lanthanum fluoride selenide (space group P6_3/mmc) / r²SCAN / heat of formation -3.3 eV atom⁻¹
ordered GeTe0.5S1.5 (space group C2) / r2SCAN+rVV10 / heat of formation -0.3 eV atom⁻¹